Calculations on PbSnTe2 (space group R-3m) (temperature: 600, doping: 19) with r²SCAN with spin-orbit coupling yield an electron inertial (conductivity) effective mass at 600 K for n = 10¹⁹ cm⁻³ of 0.10 m_0, an n-type PF_max (600 K, τ = 10 fs) of 46.3 μW/(cm K²), a maximum n-type power factor along the best axis at 600 K (τ = 10 fs) of 47.4 μW/(cm K²), a conductivity mass of holes (p = 10¹⁹ cm⁻³, T = 600 K) of 0.10 m_0, a peak thermoelectric power factor (PF) for holes at 600 K with a constant relaxation time of 10 fs of 115.9 μW/(cm K²) and a best-axis power factor S²σ at optimal hole doping at 600 K for a relaxation time of 10 fs of 118.7 μW/(cm K²).

Calculations on Lu3Au3Sb4 (space group I-43d) (temperature: 600, doping: 19) with r²SCAN yield an electron inertial (conductivity) effective mass at 600 K for n = 10¹⁹ cm⁻³ of 0.30 m_0, an electron Fermi-surface complexity factor (carrier density 10¹⁹ cm⁻³, T = 600 K) of 6.1, an n-type PF_max (600 K, τ = 10 fs) of 36.6 μW/(cm K²), a maximum n-type power factor along the best axis at 600 K (τ = 10 fs) of 36.6 μW/(cm K²), a peak σS² along the most favorable axis relative to σS² along the least favorable axis at equal n-type doping (600 K) of 1.0 and a conductivity mass of holes (p = 10¹⁹ cm⁻³, T = 600 K) of 1.04 m_0.